Simulation summary

r²SCAN+rVV10 run on a CuInP2S6-type monolayer of AgLaP2S6, relaxed from a polar start, dipole pointing down (remark: not checked against measurements; another form is lower than the polar one) finished: distance between the top and bottom atomic planes = 3.36 Å, 2D sheet polarization normal to the plane (positive toward the top) = -2.35 pC/m, out-of-plane electrostatic potential difference Δφ, vacuum above minus below = -0.266 V
r²SCAN+rVV10 run on an α-In2Se3-type monolayer of In2S2Se (S-In-S-In-Se from the bottom), relaxed from a polar start, fourfold metal below and sixfold above (remark: not checked against measurements; another form is lower than the polar one) finished: distance between the top and bottom atomic planes = 6.46 Å, central-anion displacement above the metal mid-height = 0.391 Å, 2D sheet polarization normal to the plane (positive toward the top) = -12.64 pC/m, out-of-plane electrostatic potential difference Δφ, vacuum above minus below = -1.427 V
r²SCAN+rVV10 run on CuYP₂S₆ monolayer with the CuInP₂S₆ prototype structure, relaxed from a polar start, dipole pointing up (remark: not checked against measurements; another form is lower than the polar one) finished: distance between the top and bottom atomic planes = 3.40 Å, 2D sheet polarization normal to the plane (positive toward the top) = 4.3 pC/m, out-of-plane electrostatic potential difference Δφ, vacuum above minus below = 0.486 V